- Cu₂ZnSiS₄ (CZSiS) (No. 31), sulfur-site iodine (I_S) (site 2 of 3), 1/16 substitution: HISS calculated max. energy gap near E_F 1.533 eV, calculated HOMO-LUMO energy gap ΔE_HL 1.306 eV, net magnetic moment of the simulation cell (spin only) 1 μ_B, maximum spin magnetic moment on a single atom 0.265 μ_B [expt.: undoped Cu2ZnSiS4 (orthorhombic, wurtzite-derived, Pmn21): band gap 3.04 eV]